## In2 La3 Sc1 [#72]
r²SCAN results
principal EFG component Vzz at the Sc site: 1.85 ×10²¹ V/m²
EFG asymmetry (Sc): 0.93
Sc quadrupolar coupling constant CQ (absolute value): 9.85 MHz
highest NQR transition frequency for Sc: 1.91 MHz
principal EFG component Vzz at the In site: 1.90 ×10²¹ V/m²
EFG asymmetry (In): 0.16